crystal; system; functional; remark; result
glassy InGaZnO4; "O atom (bonded to 4 Zn; 2.97 Å from the defect) at an O vacancy holding one H (charge +1; as H on metal; the missing O was bonded to 1 In, 1 Ga and 1 Zn; nearest metals Ga at 2.0 Å, Zn at 2.0 Å, In at 2.5 Å, Zn at 3.2 Å and In at 3.4 Å)"; r²SCAN; "such values missed their lab check; a learned potential made the glass"; "NQCC C_Q for ¹⁷O 1.89 MHz; quadrupolar asymmetry parameter ηQ 0.58"
amorphous 2:1:1 indium-gallium-zinc oxide; O atom (bonded to 2 Ga and 1 Zn at 1.84 to 2.01 Å), quenched sample no. 6, free of defects; LAK on r²SCAN geometries; "such values missed their lab check; a learned potential made the glass"; NQCC C_Q for ¹⁷O 4.38 MHz
amorphous 1:1:2 indium-gallium-zinc oxide; "O atom (bonded to 2 Ga and 1 Zn; 3.99 Å from the defect) at interstitial H (charge -1; as a hydroxyl; nearest metals Ga at 2.3 Å, Zn at 2.4 Å, Zn at 2.5 Å, Zn at 2.5 Å and In at 3.1 Å)"; HSE06 on r²SCAN geometries; "such values missed their lab check; a learned potential made the glass; it may ionize in a larger cell; metals trap two of the electrons, and in HSE06 such forms are almost never as stable as charge +1"; NQCC C_Q for ¹⁷O 3.92 MHz
amorphous 2:2:1 indium-gallium-zinc oxide; "O atom (bonded to 1 In, 1 Ga and 1 Zn; 3.30 Å from the defect) at interstitial H (charge +1; as a hydroxyl; nearest metals Ga at 2.4 Å, In at 2.5 Å, Ga at 2.7 Å, Ga at 2.8 Å and In at 3.2 Å)"; LAK on r²SCAN geometries; "such values missed their lab check; a learned potential made the glass"; NQCC C_Q for ¹⁷O 4.96 MHz
amorphous 4:2:3 indium-gallium-zinc oxide; "O atom (bonded to 2 In and 2 Ga; 2.77 Å from the defect) at an O vacancy holding one H (charge +1; as H on metal; the missing O was bonded to 3 In and 1 Zn; nearest metals In at 2.1 Å, In at 2.3 Å, Zn at 2.3 Å, In at 2.4 Å and Zn at 3.2 Å)"; LAK on r²SCAN geometries; "such values missed their lab check; a learned potential made the glass"; NQCC C_Q for ¹⁷O 1.84 MHz